When the Ni_Ru + O_i defect complex in ruthenium metal (Ru) (space group P6_3/mmc) (supercell with 96 lattice sites) is calculated with RPBE on rescaled r2SCAN geometries (remark: not checked against measurements), the binding energy E_b in the most energetically favorable arrangement identified (positive values indicate attraction) is 0.620 eV.

When niobium mononitride (NbN) (space group Fm-3m) (equitriaxial tensile stress state) is calculated with RPBE (remark: in r2SCAN the structure is unstable, or nearly so, even before it's strained), the σ_hyd (tensile, mean linear strain 12%) is 46.0 GPa, the σ_hyd (tensile, mean linear strain 14%) is 47.0 GPa, the σ_hyd (tensile, mean linear strain 16%) is 47.2 GPa, the σ_hyd (tensile, mean linear strain 18%) is 46.6 GPa and the σ_hyd (tensile, mean linear strain 20%) is 45.6 GPa.

We ran HSE06 on the Ir_Mg defect in normal spinel magnesium aluminum oxide (using elemental reference phases for the atomic chemical potentials) (remark: a hybrid suits this metal reservoir poorly; not checked against measurements) and found that its formation energy with the Fermi level at midgap is 8.50 eV, its defect charge state q (E_F at midgap) is 0.00 e, its defect formation energy of the +3 charge state for E_F at the valence band edge is 2.28 eV, its defect formation energy of the +2 charge state for E_F at the valence band edge is 3.46 eV, its defect formation energy of the +1 charge state for E_F at the valence band edge is 5.50 eV and its defect formation energy of the 0 charge state for E_F at the valence band edge is 8.50 eV.

When interstitial H close to the interfaces between SiO2 and both polar basal faces of 4H-SiC (model 3) (5.0 Å into the amorphous SiO2 from interface 1, the Si face, (0001), of 4H-SiC against SiO2, bonded to 1 O at charge +1, bonded to 1 Si at charge -1) is calculated with HSE06 (remark: one site in one model; a metastable level; this method missed its lab check), the thermodynamic charge-state transition energy (0/-1) measured from the valence band top of amorphous SiO2 is 4.15 eV and the energy from the 0/-1 transition level up to the amorphous SiO2 CBM is 3.32 eV.

When the reaction Zr* + 4 F* + 3 CF3COOH(g) → ZrF(CF3COO)3(g) + 3 HF(g) at the added Zr atom (originally bonded to 6 F) on β-ZrF4(100) with one added ZrF4 unit (1.54 nm² supercell) is calculated with r2SCAN+rVV10 (remark: this method missed its lab check on which materials etch), the overall reaction energy per removed atom is 2.58 eV.

We ran HSE06 on r2SCAN geometries on an O atom (bonded to 2 In and 1 Zn; to 3 In and 1 Zn without the defect; 2.87 Å from the defect) at an O vacancy holding two H (charge +2; as one H on metal and a hydroxyl; the missing O was bonded to 1 In and 2 Zn; nearest metals Zn at 1.9 Å, Zn at 2.0 Å, In at 2.2 Å, Zn at 2.7 Å and Zn at 3.1 Å) in amorphous In-Ga-Zn oxide (In:Ga:Zn = 5:1:6) (remark: such values missed their lab check; a learned potential made the glass) and found that its ¹⁷O quadrupole coupling constant (C_Q) is 2.41 MHz.

When wurtzite Al0.75Sc0.25N with Hf on 6.25% of the cation sites and compensating vacancies on 2.08% of the cation sites ((0001) film at -2% biaxial strain, one quasi-random Al32Sc12Hf3N48 cell, uniform polarization reversal through the layered hexagonal structure) is calculated with HSE06 on r2SCAN+rVV10 geometries, the computed band gap (at the transition state) is 2.8 eV.

When Ca on Al's site next to Ga on Al's site in alpha-Al2O3 (space group R-3c) (charge -1) is calculated with r2SCAN, the net Bader charge of one aluminum atom located 2.7 Å from the centre of the defect is 2.52 e, the net Bader charge of one aluminum atom located 2.8 Å from the centre of the defect is 2.52 e, the net Bader charge of one oxygen atom located 3.0 Å from the centre of the defect is -1.62 e, the net Bader charge of one oxygen atom located 3.1 Å from the centre of the defect is -1.65 e, the net Bader charge of one oxygen atom located 3.2 Å from the centre of the defect is -1.58 e and the net Bader charge of one oxygen atom located 3.4 Å from the centre of the defect is -1.63 e.